DFT results

YSeH (P6̄m2), -2.4% uniaxial strain along [11-20] by r2SCAN+rVV10 → volume 16.3 Å³ per atom